Calculated properties

[r²SCAN with HSE06 band edges] β-Sr2SiO4 in P21/c, Al on Si's site: charge-state transition level (-1/0) referenced to the VBM = 1.37 eV, charge-state transition level (-1/0) under the CBM = 4.97 eV